First-principles data

With r2SCAN, we obtain for the Σ53 (720)[001] symmetric tilt grain boundary in fcc Ir (remark: not checked against measurements) a work of separation (W_sep) of 4.62 J/m^2.

Calculations on an inhibitor layer of trimethylamine (bound by NMe3 → NMe3*) on amorphous HfO2 with 6.7 OH per 100 Å² of surface (A = 1.19 nm² per cell) with rev-vdW-DF2//r2SCAN+rVV10 (remark: r2SCAN+rVV10 missed its lab check on layers' densities and losses; one more molecule would fit; one patch of a glass that a learned potential made; this layer may not form) yield a saturation coverage θ_sat (filled until no sites remain or further molecules gain over 0.5 eV less than the first) of 2.5 molecules per nm².